According to LAK, CsCl-type CaPd [Pm-3m, No. 221] (r2SCAN structure) has a ballistic conductance per area (across the (001) plane) of 0.411 ×10¹⁵ S/m², a ballistic conductance per area (across the (110) plane) of 0.462 ×10¹⁵ S/m² and a ballistic conductance per area (across the (111) plane) of 0.470 ×10¹⁵ S/m².
At the HSE06 level, Au2TiAl [Fm-3m, No. 225] (remark: not checked against measurements; the lattice has imaginary phonons at 295 K in one or more functionals; this method has a lower state, which isn't used) shows a ballistic conductance per area (across the (001) plane) of 0.527 ×10¹⁵ S/m², a ballistic conductance per area (across the (110) plane) of 0.547 ×10¹⁵ S/m², a ballistic conductance per area (across the (111) plane) of 0.590 ×10¹⁵ S/m² and a ballistic conductance per area (mean over all planes) of 0.558 ×10¹⁵ S/m².
According to PBEsol, BaCu [P63/mmc] (r2SCAN structure) (remark: without dispersion, so weakly bound layers or chains may lie too far apart) has a ballistic conductance per area (across the (0001) plane) of 0.196 ×10¹⁵ S/m², a ballistic conductance per area (across the (10-10) plane) of 0.229 ×10¹⁵ S/m², a ballistic conductance per area (across the (11-20) plane) of 0.226 ×10¹⁵ S/m² and a ballistic conductance per area (across the (10-11) plane) of 0.235 ×10¹⁵ S/m².
At the TASK level, FeSi-type PtAl (remark: not checked against measurements) shows a ballistic conductance per area (across the (001) plane) of 0.194 ×10¹⁵ S/m², a ballistic conductance per area (across the (110) plane) of 0.188 ×10¹⁵ S/m², a ballistic conductance per area (across the (111) plane) of 0.193 ×10¹⁵ S/m² and a ballistic conductance per area (mean over all planes) of 0.191 ×10¹⁵ S/m².
According to LAK, full-Heusler LuNi2Sn (r2SCAN structure) has a ballistic conductance per area (across the (001) plane) of 0.489 ×10¹⁵ S/m², a ballistic conductance per area (across the (110) plane) of 0.546 ×10¹⁵ S/m² and a ballistic conductance per area (across the (111) plane) of 0.574 ×10¹⁵ S/m².
At the r2SCAN + spin-orbit coupling level, Ta2Se [P4/nmm, No. 129] (r2SCAN structure) (remark: without dispersion, so weakly bound layers or chains may lie too far apart) shows a ballistic conductance per area (across the (001) plane) of 0.161 ×10¹⁵ S/m², a ballistic conductance per area (across the (100) plane) of 0.317 ×10¹⁵ S/m², a ballistic conductance per area (across the (110) plane) of 0.305 ×10¹⁵ S/m², a ballistic conductance per area (across the (101) plane) of 0.308 ×10¹⁵ S/m² and a ballistic conductance per area (across the (111) plane) of 0.302 ×10¹⁵ S/m².
According to PBEsol, SrNi2P2 [I4/mmm, No. 139] (r2SCAN structure) has a ballistic conductance per area (across the (001) plane) of 0.419 ×10¹⁵ S/m², a ballistic conductance per area (across the (100) plane) of 0.823 ×10¹⁵ S/m², a ballistic conductance per area (across the (110) plane) of 0.813 ×10¹⁵ S/m², a ballistic conductance per area (across the (101) plane) of 0.801 ×10¹⁵ S/m² and a ballistic conductance per area (across the (111) plane) of 0.802 ×10¹⁵ S/m².
According to HSE06, BaCu6As2 [P4/mmm, No. 123] (r2SCAN structure) has a ballistic conductance per area (across the (001) plane) of 0.286 ×10¹⁵ S/m², a ballistic conductance per area (across the (100) plane) of 0.331 ×10¹⁵ S/m², a ballistic conductance per area (across the (110) plane) of 0.366 ×10¹⁵ S/m², a ballistic conductance per area (across the (101) plane) of 0.352 ×10¹⁵ S/m² and a ballistic conductance per area (across the (111) plane) of 0.372 ×10¹⁵ S/m².
At the r2SCAN + spin-orbit coupling level, Y5Ni2Bi [I4/mcm] (r2SCAN structure) shows a ballistic conductance per area (across the (001) plane) of 0.228 ×10¹⁵ S/m², a ballistic conductance per area (across the (100) plane) of 0.234 ×10¹⁵ S/m², a ballistic conductance per area (across the (110) plane) of 0.223 ×10¹⁵ S/m², a ballistic conductance per area (across the (101) plane) of 0.243 ×10¹⁵ S/m² and a ballistic conductance per area (across the (111) plane) of 0.231 ×10¹⁵ S/m².
According to r2SCAN + spin-orbit coupling, YReB4 [Pbam] (r2SCAN structure, axes c < a < b) has a ballistic conductance per area (across the (001) plane) of 0.238 ×10¹⁵ S/m², a ballistic conductance per area (across the (100) plane) of 0.284 ×10¹⁵ S/m², a ballistic conductance per area (across the (010) plane) of 0.164 ×10¹⁵ S/m², a ballistic conductance per area (across the (110) plane) of 0.267 ×10¹⁵ S/m², a ballistic conductance per area (across the (101) plane) of 0.267 ×10¹⁵ S/m² and a ballistic conductance per area (across the (011) plane) of 0.235 ×10¹⁵ S/m².
According to LAK, TiP-type hafnium monophosphide (r2SCAN structure) has a ballistic conductance per area (across the (0001) plane) of 0.224 ×10¹⁵ S/m², a ballistic conductance per area (across the (10-10) plane) of 0.324 ×10¹⁵ S/m², a ballistic conductance per area (across the (11-20) plane) of 0.330 ×10¹⁵ S/m² and a ballistic conductance per area (across the (10-11) plane) of 0.319 ×10¹⁵ S/m².
According to LAK, NP-LaPdSn (r2SCAN structure, axes b < a < c) has a ballistic conductance per area (across the (111) plane) of 0.401 ×10¹⁵ S/m².
At the LAK level, CaRu2P2 [I4/mmm, No. 139] (r2SCAN structure) shows a ballistic conductance per area (across the (001) plane) of 0.470 ×10¹⁵ S/m², a ballistic conductance per area (across the (100) plane) of 0.378 ×10¹⁵ S/m², a ballistic conductance per area (across the (110) plane) of 0.360 ×10¹⁵ S/m², a ballistic conductance per area (across the (101) plane) of 0.389 ×10¹⁵ S/m² and a ballistic conductance per area (across the (111) plane) of 0.368 ×10¹⁵ S/m².
According to TASK, TaMoN [P4/nmm] (remark: not checked against measurements; the lattice has imaginary phonons at 295 K in one or more functionals) has a ballistic conductance per area (across the (001) plane) of 0.203 ×10¹⁵ S/m², a ballistic conductance per area (across the (100) plane) of 0.742 ×10¹⁵ S/m², a ballistic conductance per area (across the (110) plane) of 0.652 ×10¹⁵ S/m², a ballistic conductance per area (across the (101) plane) of 0.693 ×10¹⁵ S/m², a ballistic conductance per area (across the (111) plane) of 0.634 ×10¹⁵ S/m² and a ballistic conductance per area (mean over all planes) of 0.569 ×10¹⁵ S/m².
At the PBEsol level, CaPdCd2 [Pnma, No. 62] (r2SCAN structure, axes c < a < b) shows a ballistic conductance per area (across the (111) plane) of 0.454 ×10¹⁵ S/m².
At the PBEsol level, AlB2-type scandium diboride [P6/mmm, No. 191] (remark: not checked against measurements) shows a ballistic conductance per area (across the (0001) plane) of 0.694 ×10¹⁵ S/m², a ballistic conductance per area (across the (10-10) plane) of 0.795 ×10¹⁵ S/m², a ballistic conductance per area (across the (11-20) plane) of 0.790 ×10¹⁵ S/m², a ballistic conductance per area (across the (10-11) plane) of 0.775 ×10¹⁵ S/m² and a ballistic conductance per area (mean over all planes) of 0.773 ×10¹⁵ S/m².